DFT results

tetragonal P42/nmc HfO2 with Sn substituting 18.8% of the cations, stress-free, one quasi-random Hf26Sn6O64 cell; r2SCAN+rVV10 (remark: the tetragonal cell is distorted, and is tetragonal only on average); average effective coordination number of Sn: 5.7; average bond length l_av of Sn: 2.063 Å; average effective coordination number of Hf: 6.3; average bond length l_av of Hf: 2.122 Å; average effective coordination number of O: 3.1; average bond length l_av of O: 2.111 Å
tin-doped ZrO2 in the polar Pca2_1 phase, Sn on 18.8% of cation sites, stress-free, one quasi-random Zr26Sn6O64 cell; r2SCAN+rVV10; average effective coordination number of Sn: 6.1; average bond length l_av of Sn: 2.097 Å; average effective coordination number of Zr: 6.6; average bond length l_av of Zr: 2.142 Å; average effective coordination number of O: 3.3; average bond length l_av of O: 2.133 Å